First-principles data

When a (110) slab of tetragonal Y3PdCu2 intermetallic [P4/mmm] (7.3 Å thick layer) is calculated with DFT-HSE06, the theoretical band-gap energy is 0.00 eV.
When orthorhombic strontium calcium palladium phosphide (SrCa3Pd4P4) [Pmm2] is calculated with DFT-r2SCAN, the theoretical band-gap energy is 0.00 eV.
When a (010) slab of ScHfAu4 intermetallic (~9 Å thick ({100} of the parent tetragonal lattice)) is calculated with DFT-HSE06, the theoretical band-gap energy is 0.00 eV.
When orthorhombic manganese aluminum germanide (MnAl2Ge) [Cmcm] is calculated with DFT (LDA), the theoretical band-gap energy is 0.00 eV.
When high-pressure delta-V2O5 is calculated with SCAN+rVV10, the theoretical band-gap energy is 1.55 eV. As measured, V2O5 (orthorhombic, Pmmn) has an optical gap of 2.2 eV (single crystal, optical absorption edge).
We ran r2SCAN-L on orthorhombic plutonium cobalt carbide (PuCoC2) [Amm2] and found that its theoretical band-gap energy is 0.00 eV.
We ran DFT-PBEsol on the (10-10) surface of YPtNi [P-62m] (11.7 Å film) and found that its theoretical band-gap energy is 0.00 eV.
When monoclinic silver cadmium indium sulfide (AgCdInS3) [Cm] is calculated with DFT-HSE06, the theoretical band-gap energy is 1.26 eV.
We ran mBEEF on the monoclinic AcCN2F(010) surface [P21/m] (12.3 Å thick layer) and found that its theoretical band-gap energy is 3.77 eV.
When cubic Sc2CoGa intermetallic [Fm-3m] is calculated with DFT-HSE06 (remark: not the ground state), the theoretical band-gap energy is 0.00 eV.
We ran r2SCAN+D3(BJ) on a nanosheet of rhombohedral LaHCl2 [R3m] (N = 2 layers) and found that its theoretical band-gap energy is 4.68 eV.
When a (110) slab of cubic Sc2PtPd intermetallic [Fm-3m] (6.9 Å thick layer) is calculated with DFT-HSE06, the theoretical band-gap energy is 0.00 eV.
When a (100) slab of orthorhombic lead tin sulfide (Pb2SnS3) [Imm2] (8.3 Å thick layer) is calculated with SCAN, the theoretical band-gap energy is 1.30 eV.
When double perovskite Ca2MgWO6 is calculated with r2SCAN+D3(BJ)-ATM, the theoretical band-gap energy is 3.84 eV.
When NaAgInGaTe4 [I-4] is calculated with DFT (LDA), the theoretical band-gap energy is 0.18 eV.
We ran r2SCAN+rVV10 on TaSn2 [I4/mcm] and found that its theoretical band-gap energy is 0.00 eV.